DFT results

formula; symmetry; case; functional; remark; result
Ni8TiGeSi6; R3; -; revTPSS; doubtful: it includes the strain energy of another functional's geometry; E_mix (ref. Ni4GeSi3 and Ni4TiSi3, both R3) -22.19 meV/atom
InAl2P3; I-4m2; neutral native indium interstitial (In_i), supercell size: 30 atoms; PBE; -; "calculated largest gap near E_F 0.890 eV; calculated E_LUMO − E_HOMO 0.000 eV"
ordered HfTi0.5Zr1.5N2; Cm; -; PET-OMat-S (machine-learned potential); -; "Hill shear modulus 69.23 GPa; polycrystalline Young's modulus (Hill) 183.8 GPa; Γ-point frequency of the computational cell's topmost phonon branch 527.3 cm-1; E_mix (ref. Hf3Zr3N4 and Ti3Zr3N4, both Cm) -9.316 meV/atom; Poisson's ratio (Voigt–Reuss–Hill average) 0.327; speed of sound (longitudinal, polycrystalline) 5.551 km/s"
GeSi3H; -; 2D form, Br substituted for the outermost H atoms; r²SCAN; -; EA 4.8 eV